| Formula | Space group | Case | Theory | Remark | Result |
|---|---|---|---|---|---|
| Sr4SSe3 | R-3m | - | PBEsol | - | lowest optical phonon frequency at Γ (imaginary shown as negative) 62.86 cm-1; mean electronic dielectric constant ε∞ 5.268; direction-averaged n(0) 2.295; linear birefringence (e-ray index minus o-ray index) -0.003 |
| ordered Sn₀.₅Ge₀.₅O₂ | I4̄m2, tetragonal | - | PBEsol | - | lowest optical phonon frequency at Γ (imaginary shown as negative) 142.0 cm-1; average κL at 300 K 10.73 W/m-K; direction-averaged lattice contribution to the thermal conductivity at 300 K with every element isotopically pure 10.86 W/m-K |
| MgScSi₂ | P4/mmm, tetragonal | keeping the MgScGe₂ lattice | MACE-MPA-0 (machine-learned potential) | - | lowest optical phonon frequency at Γ (imaginary shown as negative) 65.42 cm-1 |
| MnAl₃ | Pm3̄m, cubic | under 12 GPa | PBEsol | - | lowest optical phonon frequency at Γ (imaginary shown as negative) 245.1 cm-1 |
| LaYGaSi | Amm2, orthorhombic | - | MACE-MPA-0 (machine-learned potential) | - | lowest optical phonon frequency at Γ (imaginary shown as negative) 93.22 cm-1 |
| Rh₇Co | Fm3̄m, cubic | - | PBEsol | not the ground state | lowest optical phonon frequency at Γ (imaginary shown as negative) 116.7 cm-1 |
| Hf2WS3Se3 | P3m1 | - | r2SCAN+rVV10 | - | lowest optical phonon frequency at Γ (imaginary shown as negative) 20.12 cm-1 |
| Mo₃Al₅ | Fmm2, orthorhombic | - | MACE-MPA-0 (machine-learned potential) | - | lowest optical phonon frequency at Γ (imaginary shown as negative) 42.55 cm-1 |
| PtCu2Al | F-43m | - | vdW-DF3-opt1 | - | lowest optical phonon frequency at Γ (imaginary shown as negative) 129.7 cm-1 |
| CaCuF₆ | R3̄, rhombohedral | biaxially strained by -0.8% in the (0001) plane | r2SCAN | - | lowest optical phonon frequency at Γ (imaginary shown as negative) -350.8 cm-1 |
| ordered LaAl₀.₂₅Ga₀.₇₅ | Cm, monoclinic | biaxially strained by -2% in the (001) plane | PBEsol | - | lowest optical phonon frequency at Γ (imaginary shown as negative) 63.34 cm-1 |
| CaPd₂AsP₃ | Imm2, orthorhombic | biaxially strained by +2.4% in the (001) plane | r2SCAN | - | lowest optical phonon frequency at Γ (imaginary shown as negative) 28.68 cm-1 |